DFT results

wurtz-stannite Cu2ZnSiS4(010)/monoclinic Ba2Bi2O5(100) by r2SCAN+rVV10 with HSE06 band edges → VBO (Cu2ZnSiS4 − Ba2Bi2O5) 0.747 eV, CBO (Cu2ZnSiS4 − Ba2Bi2O5) 0.718 eV